First-principles data

## Ti4CN3 (space group Pmmm)
DFT (PBEsol) results
maximum first-shell Ti–neighbour separation r_max: 2.126 Å

## TiTa (space group Cmmm)
DFT (PBEsol) results
maximum first-shell Ti–neighbour separation r_max: 2.808 Å

## Hf2ZrTiO8 (space group Pmm2, No. 25)
DFT (r2SCAN) results
maximum first-shell Ti–neighbour separation r_max: 1.964 Å

## Ti3MoAl8 (space group Amm2, No. 38), [100] axis strained uniaxially by -1.5%
DFT (r2SCAN) results
maximum first-shell Ti–neighbour separation r_max: 3.090 Å
mean transverse strain ε_trans: 0.421 %

## Ta5TiC6 (space group C2/m, No. 12), -2.4% biaxial strain parallel to (001)
DFT (PBEsol) results
maximum first-shell Ti–neighbour separation r_max: 2.183 Å
strain along the (001) plane normal: 1.656 %

## Hf2ZrTi3N6 (space group Cm, No. 8), -2% biaxial strain parallel to (001)
DFT (PBEsol) results
maximum first-shell Ti–neighbour separation r_max: 2.230 Å
strain along the (001) plane normal: 1.447 %

## HfTi3O8 (space group Pmmm, No. 47), [010] axis strained uniaxially by +1.6%
DFT (r2SCAN) results
maximum first-shell Ti–neighbour separation r_max: 2.044 Å
mean transverse strain ε_trans: -0.224 %

## h-TiAl2, -2.4% biaxial strain parallel to (001)
DFT (PBE) results
maximum first-shell Ti–neighbour separation r_max: 2.920 Å
strain along the (001) plane normal: 1.736 %